Simulation summary

Crystal	Symmetry	Case	experiment	Functional	Remark	Directionally averaged hole effective mass (harmonic mean) [m_e]
GaPO4	I-4	-	-	DFT-PBE	doubtful	5.066
WSeTe	-	2D sheet	-	rev-vdW-DF2	-	0.527
hexagonal GaN	-	-	hole mass = 0.6 m_e (300 K)	PBE+D3	-	0.417
GaAl2Sb3	P3m1	-	-	GLLB-SC	-	0.121